Computed values

Compound, System, Theory, Remark, Quadrupole coupling C_Q of ⁶⁷Zn [MHz]
amorphous gallium-zinc oxide (1:5 Ga:Zn), "Zn atom (bonded to 4 O; 3.87 Å from the defect) at an O vacancy (charge 0; the missing O was bonded to 1 Ga and 3 Zn; nearest metals Zn at 1.4 Å, Zn at 1.8 Å, Zn at 1.9 Å, Ga at 3.0 Å and Zn at 3.4 Å)", LAK on r2SCAN geometries, such values missed their lab check; a learned potential made the glass; includes a lasting rearrangement of the glass, -19.0
amorphous Ga-Zn oxide (Ga:Zn = 1:2), "Zn atom (bonded to 4 O; 2.61 Å from the defect) at an O vacancy (charge +2; the missing O was bonded to 1 Ga and 2 Zn; nearest metals Ga at 1.9 Å, Zn at 2.6 Å, Zn at 3.0 Å, Ga at 3.0 Å and Zn at 3.6 Å)", HSE06 on r2SCAN geometries, such values missed their lab check; a learned potential made the glass, -37.0